Within r²SCAN+rVV10, α-V3S(110) deposited on tetragonal Ba2ZrO4(001) is found to have a shortest distance across of 1.90 Å and an interface dipole of 2.94 eV. Within r²SCAN+rVV10, L12 ThRh3(100) deposited on trigonal neodymium oxyselenide (01-11) is found to have a shortest distance across of 2.10 Å and an interface dipole of 1.48 eV. P6/mmm NbAu2(10-11) on R-3m B(11-20) was studied in r²SCAN+rVV10, where its shortest distance across equals 2.12 Å and its interface dipole equals 0.50 eV. Fm-3m Au(111) on P-3m1 CaI2(0001) was studied in r²SCAN+rVV10, where its shortest distance across equals 3.36 Å and its interface dipole equals 0.88 eV. tetragonal Ti5Se4(110) deposited on cubic cadmium sulfide (110) was studied in r²SCAN+rVV10, where its shortest distance across equals 2.48 Å and its interface dipole equals -0.87 eV. orthorhombic iridium monosilicide (011) deposited on tetragonal AgYTe2(101) was studied in r²SCAN+rVV10, where its shortest distance across equals 2.48 Å and its interface dipole equals -0.09 eV. Within r²SCAN+rVV10, orthorhombic SRO(100) deposited on fluorite calcium fluoride (110) is found to have a shortest distance across of 2.12 Å and an interface dipole of 3.38 eV. Within r²SCAN+rVV10, hexagonal Nb3Se4(10-10) deposited on cubic lithium selenide (110) is found to have a shortest distance across of 2.53 Å and an interface dipole of 0.02 eV.